Calculated properties

| crystal | space group | case | method | remark | activation energy of diffusion at a fixed vacancy concentration [eV] |
|---|---|---|---|---|---|
| NiSi | Pnma | Mg migration by the vacancy mechanism, on Si's site, paired with a vacancy of Si, axes b < a < c | DFT-r2SCAN | this method missed its lab check; an upper bound | 1.46 |
| Ti2AlN (titanium aluminum nitride) | P63/mmc | Ru diffusion by exchange with a vacancy, substituting for Al, as a complex with a vacant Al site | DFT-r2SCAN | this method missed its lab check | 0.87 |
| W2N (ditungsten nitride) | I41/amd | Ti diffusion by exchange with a vacancy, substituting for W, as a complex with a vacant W site | DFT-r2SCAN | this method missed its lab check; may be off by 1 eV or more, as the host rearranges round the W vacancy; the host's order may not be its lowest; the ideal crystal is unstable in this method | 5.10 |
| CuAl2 (copper dialuminide) | I4/mcm | Mo diffusion by exchange with a vacancy, substituting for Al, as a complex with a vacant Al site | PBEsol on r2SCAN geometries | the same calculation in r2SCAN missed its lab check | 0.84 |
| Ta2C (tantalum hemicarbide) | P-3m1 | Mo diffusion by exchange with a vacancy, substituting for Ta, as a complex with a vacant Ta site | DFT-r2SCAN | this method missed its lab check | 3.07 |
| TiAl3 (titanium trialuminide) | I4/mmm | Pd diffusion by exchange with a vacancy, substituting for Al, as a complex with a vacant Al site | RPBE on r2SCAN geometries | the same calculation in r2SCAN missed its lab check | 0.96 |
| NbN (niobium nitride) | P-6m2 | Si diffusion by exchange with a vacancy, substituting for N, as a complex with a vacant N site | optB86b-vdW on r2SCAN geometries | the same calculation in r2SCAN missed its lab check | 3.04 |
| WC (tungsten carbide) | P-6m2 | Si diffusion by exchange with a vacancy, substituting for W, as a complex with a vacant W site | RPBE on r2SCAN geometries | the same calculation in r2SCAN missed its lab check | 2.52 |
| Ru-Ti compound RuTi | Pm-3m | Mo diffusion by exchange with a vacancy, substituting for Ti, as a complex with a vacant Ti site | optB86b-vdW on r2SCAN geometries | the same calculation in r2SCAN missed its lab check | 2.93 |
| W2C (ditungsten carbide) | P-31m | Ni diffusion by exchange with a vacancy, substituting for W, as a complex with a vacant W site | optB86b-vdW on r2SCAN geometries | the same calculation in r2SCAN missed its lab check | 2.47 |
| Al3Sc (scandium trialuminide) | Pm-3m | Mo diffusion by exchange with a vacancy, substituting for Al, as a complex with a vacant Al site | optB86b-vdW on r2SCAN geometries | the same calculation in r2SCAN missed its lab check | 1.79 |
| TiN (titanium nitride) | Fm-3m | Si diffusion by exchange with a vacancy, substituting for Ti, as a complex with a vacant Ti site | RPBE on r2SCAN geometries | the same calculation in r2SCAN missed its lab check | 2.99 |